DFT results

Crystal & Symmetry & Case & Theory & Remark & Overall reaction energy per atom removed [eV] \\
\hline
GaF$_{3}$ bulk & R-3c & etch reaction GaF3(s) + 3 CH3OH(g) → Ga(OCH3)3(g) + 3 HF(g) & HSE06-D3(BJ)//r2SCAN+rVV10 & only r2SCAN+rVV10 has a lab check's verdict & 3.31 \\
LaCl$_{3}$ bulk & P63/m & etch reaction LaCl3(s) + 2 CO(g) → LaCl3(CO)2(g) & rev-vdW-DF2//r2SCAN+rVV10 & only r2SCAN+rVV10 has a lab check's verdict & 2.29 \\
fluorine-terminated m-HfO$_{2}$(-111) with a F surface density of 18.3 nm⁻² & - & reaction Hf* + 4 F* + 2 NH3(g) → Hf vacancy + HfF4(NH3)2(g) at a top Hf atom (originally bonded to already come out onto the surface, 6.3 Å from its site, and has 6 F), rebuilt surface geometry, in-plane cell area 1.31 nm² & RPBE//r2SCAN+rVV10 & not checked against measurements; the surface has many rebuilt forms, and lower ones may exist; the surface is metastable, as it has a lower form & -0.20 \\
bulk Co & P63/mmc & etch reaction Co(s) + 2 H(Me2amd)(g) → Co(Me2amd)2(g) + H2(g) (Me2amd = N,N'-dimethylacetamidinate) & r2SCAN+rVV10 & another spin state is close in energy & 1.53 \\
α-AlF$_{3}$(01-12), five-coordinated site & - & reaction Al* + 3 F* + 3 Hacac(g) → Al vacancy + Al(acac)3(g) + 3 HF(g) at a top Al atom (originally bonded to 5 F), A = 1.92 nm² per surface cell & rev-vdW-DF2//r2SCAN+rVV10 & r2SCAN+rVV10 missed its lab check on which materials etch & 3.86 \\
ZrF$_{4}$ bulk & C2/c & etch reaction ZrF4(s) + 2 HCl(g) → ZrF2Cl2(g) + 2 HF(g) & ωB97M-V//r2SCAN+rVV10 & only r2SCAN+rVV10 has a lab check's verdict & 3.06 \\
fluorinated β-phase Ga$_{2}$O$_{3}$(010) with 11.6 F per square nanometre & - & reaction Ga* + 3 F* + 3 H2O(g) → Ga vacancy + Ga(OH)3(g) + 3 HF(g) at a top Ga atom (originally bonded to 3 F and 2 O), A = 1.37 nm² per surface cell & r2SCAN+rVV10 & this method missed its lab check on which materials etch; the surface is metastable, as it has a lower form & 5.65 \\
amorphous-phase Al$_{2}$O$_{3}$, θ(F) = 7.2 nm⁻² & - & reaction Al* + 3 F* + 2 CH4(g) → Al vacancy + AlF(CH3)2(g) + 2 HF(g) at a top Al atom (originally bonded to 2 O and 2 F), A = 1.11 nm² per surface cell & r2SCAN+rVV10 & this method missed its lab check on which materials etch; one patch of a glass that a learned potential made; the surface is metastable, as it has a lower form & 7.12 \\
fluorine-passivated wurtzite ZnO(10-10) with 11.9 fluorine atoms per nm² & - & reaction Zn* + 2 F* + Si(CH3)3(OCH3)(g) → Zn vacancy + ZnF(OCH3)(g) + SiF(CH3)3(g) at a top Zn atom (originally bonded to 4 F and 1 O), A = 1.34 nm² per surface cell & HSE06-D3(BJ)//r2SCAN+rVV10 & r2SCAN+rVV10 missed its lab check on which materials etch; the surface is metastable, as it has a lower form & 2.45 \\
(110) surface of ZnF$_{2}$ & - & reaction Zn* + 2 F* + 2 HCl(g) → Zn vacancy + ZnCl2(g) + 2 HF(g) at a top Zn atom (originally bonded to 5 F), A = 1.65 nm² per surface cell & r2SCAN+rVV10 & this method missed its lab check on which materials etch & 2.72 \\
YF3(010) & - & reaction Y* + 3 F* + 3 Sn(acac)2(g) → Y vacancy + Y(acac)3(g) + 3 SnF(acac)(g) at a top Y atom (originally bonded to 8 F), 1.66 nm² cell & RPBE//r2SCAN+rVV10 & r2SCAN+rVV10 missed its lab check on which materials etch & 1.19 \\
LaF$_{3}$ bulk & P-3c1 & etch reaction LaF3(s) + 2 pyridine(g) → LaF3(py)2(g) (py = pyridine) & ωB97M-V//r2SCAN+rVV10 & only r2SCAN+rVV10 has a lab check's verdict & 2.71 \\
MgO bulk & Fm-3m & etch reaction MgO(s) + 2 HCl(g) + 2 PMe3(g) → MgCl2(PMe3)2(g) + H2O(g) & rev-vdW-DF2//r2SCAN+rVV10 & only r2SCAN+rVV10 has a lab check's verdict & -0.63 \\
Ir(111) surface with an adatom & - & reaction Ir* + 2 HCl(g) + 2 CO(g) → IrCl2(CO)2(g) + H2(g) at the added Ir atom (originally bonded to 3 Ir), A = 1.59 nm² per surface cell & rev-vdW-DF2//r2SCAN+rVV10 & not checked against measurements; a structure isn't fully relaxed; its electronic state is in doubt & -2.37 \\
a-HfF$_{4}$ & - & reaction Hf* + 4 F* + SiI4(g) → Hf vacancy + HfF3I(g) + SiFI3(g) at a top Hf atom (originally bonded to 6 F), A = 1.39 nm² per surface cell & HSE06-D3(BJ)//r2SCAN+rVV10 & r2SCAN+rVV10 missed its lab check on which materials etch; one site of one small amorphous model & 2.57 \\
(10-14) surface of MgCl$_{2}$ & - & reaction Mg* + 2 Cl* + TMEDA(g) → Mg vacancy + MgCl2(TMEDA)(g) (TMEDA = tetramethylethylenediamine) at a top Mg atom (originally bonded to 5 Cl), A = 1.56 nm² per surface cell & r2SCAN+rVV10 & not checked against measurements & 0.98 \\
(10-14) surface of CoCl$_{2}$ & - & reaction Co* + 2 Cl* + DME(g) → Co vacancy + CoCl2(DME)(g) (DME = 1,2-dimethoxyethane) at a top Co atom (originally bonded to 5 Cl), A = 1.49 nm² per surface cell & HSE06-D3(BJ)//r2SCAN+rVV10 & not checked against measurements & 1.61 \\
surface-fluorinated bixbyite Y$_{2}$O$_{3}$(111) (F coverage: 3.1 atoms/nm²) & - & reaction Y* + 3 F* + 2 Sn(acac)2(g) → Y vacancy + YF(acac)2(g) + 2 SnF(acac)(g) at a top Y atom (originally bonded to 3 O and 3 F), A = 1.94 nm² per surface cell & RPBE//r2SCAN+rVV10 & r2SCAN+rVV10 missed its lab check on which materials etch & 4.22 \\
δ-phase ZnCl$_{2}$(100) & - & reaction Zn* + 2 Cl* + NMe3(g) → Zn vacancy + ZnCl2(NMe3)(g) at a top Zn atom (originally bonded to 4 Cl), A = 1.82 nm² per surface cell & ωB97M-V//r2SCAN+rVV10 & not checked against measurements & 1.40 \\
(111) surface of CdF$_{2}$ & - & reaction Cd* + 2 F* + CH3COOH(g) → Cd vacancy + CdF(CH3COO)(g) + HF(g) at a top Cd atom (originally bonded to 7 F), A = 1.50 nm² per surface cell & RPBE//r2SCAN+rVV10 & r2SCAN+rVV10 missed its lab check on which materials etch & 2.23 \\
MgF$_{2}$ bulk & P42/mnm & etch reaction MgF2(s) + 2 CH4(g) → Mg(CH3)2(g) + 2 HF(g) & HSE06-D3(BJ)//r2SCAN+rVV10 & only r2SCAN+rVV10 has a lab check's verdict & 8.25 \\
six-coordinated surface site of ScF$_{3}$(100) & - & reaction Sc* + 3 F* + 2 CH4(g) → Sc vacancy + ScF(CH3)2(g) + 2 HF(g) at a top Sc atom (originally bonded to 6 F), A = 1.62 nm² per surface cell & rev-vdW-DF2//r2SCAN+rVV10 & r2SCAN+rVV10 missed its lab check on which materials etch; includes a rearrangement of the surface; the vacancy's form may be peculiar to r2SCAN+rVV10 & 9.63 \\
bulk-phase Mo & Im-3m & etch reaction Mo(s) + 5 CO(g) → Mo(CO)5(g) & RPBE//r2SCAN+rVV10 & only r2SCAN+rVV10 has a lab check's verdict & -3.05 \\
bulk InF3 & R-3c & etch reaction InF3(s) + 2 Hacac(g) → InF(acac)2(g) + 2 HF(g) & HSE06-D3(BJ)//r2SCAN+rVV10 & only r2SCAN+rVV10 has a lab check's verdict & 2.03 \\
fluorine-terminated m-ZrO$_{2}$(-111) with a F surface density of 18.0 nm⁻² & - & reaction Zr* + 4 F* + HCl(g) → Zr vacancy + ZrF3Cl(g) + HF(g) at a top Zr atom (originally bonded to already come out onto the surface, 6.4 Å from its site, and has 6 F), rebuilt surface geometry, in-plane cell area 1.33 nm² & HSE06-D3(BJ)//r2SCAN+rVV10 & r2SCAN+rVV10 missed its lab check on which materials etch; the surface has many rebuilt forms, and lower ones may exist; the surface is metastable, as it has a lower form & 2.60 \\
LiF bulk & Fm-3m & etch reaction LiF(s) + pyridine(g) → LiF(py)(g) (py = pyridine) & rev-vdW-DF2//r2SCAN+rVV10 & only r2SCAN+rVV10 has a lab check's verdict & 1.80 \\
fluorinated anatase TiO$_{2}$(101) (10.3 F nm⁻²) & - & reaction Ti* + 4 F* + 3 Hacac(g) → Ti vacancy + TiF(acac)3(g) + 3 HF(g) at a top Ti atom (originally bonded to 4 O and 2 F), A = 1.16 nm² per surface cell & rev-vdW-DF2//r2SCAN+rVV10 & r2SCAN+rVV10 missed its lab check on which materials etch & 3.84 \\
Pt(111) surface with an adatom & - & reaction Pt* + 2 HCl(g) + 2 NH3(g) → PtCl2(NH3)2(g) + H2(g) at the added Pt atom (originally bonded to 3 Pt), A = 1.67 nm² per surface cell & rev-vdW-DF2//r2SCAN+rVV10 & not checked against measurements; its electronic state is in doubt; r2SCAN+rVV10's magnetism here may be an artefact & -1.76 \\
ZrF$_{4}$ bulk & C2/c & etch reaction ZrF4(s) + 2 HNMe2(g) → ZrF2(NMe2)2(g) + 2 HF(g) & rev-vdW-DF2//r2SCAN+rVV10 & only r2SCAN+rVV10 has a lab check's verdict & 4.11 \\
bulk-phase Rh & Fm-3m & etch reaction Rh(s) + Hacac(g) → Rh(acac)(g) + 0.5 H2(g) & r2SCAN+rVV10 & another spin state is close in energy & 4.23 \\
bulk NiCl2 & R-3m & etch reaction NiCl2(s) + 2 CO(g) → NiCl2(CO)2(g) & ωB97M-V//r2SCAN+rVV10 & only r2SCAN+rVV10 has a lab check's verdict & 1.51 \\
α-PdCl2(110) & - & reaction Pd* + 2 Cl* + 2 CO(g) → Pd vacancy + PdCl2(CO)2(g) at a top Pd atom (originally bonded to 4 Cl), 1.55 nm² cell & HSE06-D3(BJ)//r2SCAN+rVV10 & not checked against measurements & 2.57 \\